Simulation summary

Crystal	Space group	System	Theory	Remark	Result
ZrTaHf6	Amm2	-	r2SCAN+SOC	-	N(E) within ~0.2 eV of E_F 0.885 states/eV per atom
Co3NiZr2	R-3m, rhombohedral	+1.5% (10-10) biaxial strain, out-of-plane dimension fixed	DFT (PBEsol)	-	N(E) within ~0.2 eV of E_F 1.306 states/eV per atom; energy relative to the unstrained structure 8.578 meV per atom; avg. in-plane stress (+ = tension) 6.544 GPa
FeSnAl	I4mm	-	r2SCAN+SOC	-	N(E) within ~0.2 eV of E_F 0.165 states/eV per atom; maximum spin magnetic moment on a single atom 1.384 Bohr magnetons; magnitude of the largest atomic orbital magnetic moment 0.031 Bohr magnetons
Mo3V	Fm-3m, cubic	external pressure of 7.5 GPa	SG4	-	N(E) within ~0.2 eV of E_F 0.518 states/eV per atom; mean carrier speed at the Fermi energy 6.589 10⁵ m/s
CCr2Ga MAX phase	P63/mmc, hexagonal	-	optPBE-vdW	-	N(E) within ~0.2 eV of E_F 0.901 states/eV per atom
Fe3NiPtTi	Pm, monoclinic	at the lattice parameters of MnFe3PtNi	LAK	doubtful	N(E) within ~0.2 eV of E_F 0.517 states/eV per atom; spin polarization around the Fermi energy -44.56 %; maximum spin magnetic moment on a single atom 2.796 Bohr magnetons
Ir2PdSi2	P-3m1, trigonal	-	TM	-	N(E) within ~0.2 eV of E_F 0.554 states/eV per atom
CoCrTe	Cmcm, orthorhombic	external pressure of 4 GPa	r2SCAN+D3(BJ)	-	N(E) within ~0.2 eV of E_F 0.495 states/eV per atom; polycrystalline shear modulus in the Voigt-Reuss-Hill approximation 57.62 GPa; polycrystalline Young's modulus (Hill) 141.6 GPa; polycrystalline Poisson's ratio ν (Hill average) 0.229
CoO3Pd	R3c, rhombohedral	-	DFT (PBEsol)	-	N(E) within ~0.2 eV of E_F 0.682 states/eV per atom
NTaTe	P4/nmm, tetragonal	at the lattice parameters of UNTe	HSE06+D3(BJ)	-	N(E) within ~0.2 eV of E_F 0.293 states/eV per atom
CoPt5Zn4	P4/mmm, tetragonal	-	DFT (r2SCAN)	-	N(E) within ~0.2 eV of E_F 0.322 states/eV per atom; spin polarization around the Fermi energy -29.06 %; maximum spin magnetic moment on a single atom 2.241 Bohr magnetons
O6Pt3Tc	Cmmm, orthorhombic	ε_biax = -1.5% in the (010) plane	AM05	doubtful: the result may owe much to the strain of another method's geometry	N(E) within ~0.2 eV of E_F 0.450 states/eV per atom
AuNi2Sn2	P3m1, trigonal	-	DFT (r2SCAN)	-	N(E) within ~0.2 eV of E_F 0.383 states/eV per atom
FeO6RuSb2	Cm, monoclinic	-1.5% strain applied along the [100] axis	DFT (PBEsol)	-	N(E) within ~0.2 eV of E_F 0.654 states/eV per atom; spin polarization around the Fermi energy -36.36 %; maximum spin magnetic moment on a single atom 3.667 Bohr magnetons; energy relative to the unstrained structure 0.931 meV per atom; applied uniaxial stress (σ > 0 for tension) -1.458 GPa
CoNiSi2Zr2	C2/m, monoclinic	+1.5% strain along [100], no Poisson relaxation	optB86b-vdW	-	N(E) within ~0.2 eV of E_F 0.625 states/eV per atom
CrGa	P21, monoclinic	at the lattice parameters of CrSn	DFT (r2SCAN)	-	N(E) within ~0.2 eV of E_F 0.369 states/eV per atom; maximum spin magnetic moment on a single atom 3.916 Bohr magnetons